First-principles data

Within PBEsol on r2SCAN+rVV10 geometries, a t-Hf0.5Zr0.5O2 (101) slab in vacuum (P42/nmc, 6 cation layers) (Miller indices for a 3.6 × 3.6 × 5.2 Å cell, alternate Hf and Zr planes, bare, 1 Mg_Hf and 1 V_O per 45 Å² of cell area, dopants placed mid-slab) (remark: not checked against measurements; includes the doped film's leaving its phase) is found to have an E_sol(Mg), rock-salt MgO consumed, monoclinic HfO2 released of 0.194 eV per Mg and an absolute change in vacuum-level offset upon doping of 0.09 eV. the reaction HCOOH* → HCO* + OH* on Ir(211) precovered with 1.6 (MeCp) per nm² (1.82 nm² cell) was studied in rev-vdW-DF2 (remark: this method missed its lab check on clean surfaces' barriers), where its barrier height from the adsorbed reactant to the transition state equals 0.45 eV and its activation energy of the reverse reaction from the separately adsorbed products equals 1.31 eV. Within DD-r2SCAN, a substitutional oxygen impurity at the antimony site in GaSb (gallium antimonide) (μ_tot(q = 0) = 1 μB, μ_tot(q = -1) = 0 μB, q = -1 in a metastable atomic configuration) (remark: one charge is never the lowest (negative U)) is found to have an ε(0/-) − Ev of 0.50 eV and an Ec − ε(0/-) of 0.20 eV. Cd on Si's site at the perfect 60° dislocation in Si [Fd-3m] (Burgers vector 1/2⟨110⟩, line along ⟨110⟩, glide plane (111), core structure: glide set, with a 5/7 ring and its core atoms paired along the line, one defect per 15.4 Å of line) was studied in DFT (r2SCAN) (remark: this method missed its lab check; the clean dislocation would itself be charged), where its defect–dislocation binding energy for q = -1, positive for attraction equals 1.49 eV. the surface reaction CH3Cl_ads → CH3_ads + Cl_ads on single-crystal Rh(100) was studied in RPBE//rev-vdW-DF2 (remark: not checked against measurements), where its ΔEr (each adsorbed species calculated separately) equals -1.10 eV. Within DD-PBE0 on HSE06 geometries, F on O's site next to a vacancy of O in cubic Y2O3 [Ia-3] (charge 0, spin 1/2, about C1 symmetry, nucleus: F with 4 Y at 2.33 to 2.58 Å, part of the defect, 2.58 Å from the atom with the most spin) is found to have a ¹⁹F isotropic hfc constant of 74.3 MHz, an anisotropic ¹⁹F hyperfine constant b (A∥ = a + 2b) of 10.2 MHz and a spin density integrated over the atom's Voronoi cell of 0.048 electrons. Within DFT (r2SCAN), Sn on Hf's site next to Ti on Hf's site in monoclinic HfO2 [P21/c] (charge 0) (remark: such values missed their lab check) is found to have an O 1s binding energy shift relative to defect-free bulk in the initial-state approximation (single atom 1.2 Å from the defect centre) of 0.28 eV, an O 1s binding energy shift relative to defect-free bulk in the initial-state approximation (single atom 1.3 Å from the defect centre) of 0.22 eV, an O 1s binding energy shift relative to defect-free bulk in the initial-state approximation (single atom 2.4 Å from the defect centre) of 0.38 eV, a mean initial-state O 1s binding energy shift of 2 atoms at 2.6 Å from the defect centre, relative to the pristine crystal of 0.15 eV, an O 1s binding energy shift relative to defect-free bulk in the initial-state approximation (single atom 2.7 Å from the defect centre) of -0.16 eV and an O 1s binding energy shift relative to defect-free bulk in the initial-state approximation (single atom 3.0 Å from the defect centre) of 0.03 eV. an excess carbon atom in a-TaN (single model cell, deepest site, distances to Ta of 2.10, 2.10, 2.11, 2.28, 2.34, 2.39 Å) was studied in DFT (r2SCAN) (remark: a most stable site has a host atom moved to another place, and a lower one may have been missed; a learned potential made the glass), where its carbon vibrational wavenumber in the fixed host (lowest of three modes) equals 459 cm^-1, its vibrational wavenumber of C in the frozen host (intermediate of three modes) equals 669 cm^-1 and its carbon vibrational wavenumber in the fixed host (highest of three modes) equals 765 cm^-1. H substituting for one Ru atom in the first layer of the Ru(10-10) surface (H sitting off-center within the vacancy, E_f of the vacancy included) was studied in r2SCAN+rVV10 on rescaled rev-vdW-DF2 geometries (remark: the same calculation in rev-vdW-DF2 missed its lab check on pure metals; metastable, as the impurity lies lower away from the site), where its E_sub(H_Ru), references ½ H2 gas and solid Ru equals 0.55 eV and its E_seg (vs. equivalent site 4.6 Å deep, negative when this site is preferred) equals -2.00 eV. gaseous FeCpH (name: (cyclopentadienyl)hydridoiron) was studied in G0W0@ωB97X-D3(BJ)//ωB97X-D3(BJ) (remark: not checked against measurements), where its negative of the energy of occupied level 13 relative to vacuum, counted from the highest, degenerate levels grouped equals 14.2 eV, its negative of the energy of occupied level 14 relative to vacuum, counted from the highest, degenerate levels grouped equals 14.2 eV, its negative of the energy of occupied level 15 relative to vacuum, counted from the highest, degenerate levels grouped equals 17.9 eV, its negative of the energy of occupied level 16 relative to vacuum, counted from the highest, degenerate levels grouped equals 18.3 eV, its negative of the energy of occupied level 17 relative to vacuum, counted from the highest, degenerate levels grouped equals 22.9 eV and its negative of the energy of occupied level 18 relative to vacuum, counted from the highest, degenerate levels grouped equals 27.4 eV. Mg_5 cluster on uncovered β-Mo2N(001) (adsorption only, no surface reaction) was studied in RPBE (remark: the same calculation in r2SCAN+rVV10 missed its lab check; a larger cell may hold a lower, longer shape), where its heaped or upright minus flat-lying energy difference equals 0.75 eV. P_Si associated with H near the HfO2/SiO2/Si0.75Ge0.25(001) interface, Si0.75Ge0.25 strained to Si (depth 7.3 Å in Si0.75Ge0.25 from interface 1, upper Si0.75Ge0.25(001)/SiO2 interface) was studied in HISS (remark: one site in one model; the passivant doesn't stay bonded at the defect; not checked against measurements), where its energy released on binding a free H atom when EF lies at the top of the Si0.75Ge0.25 valence band equals 0.96 eV.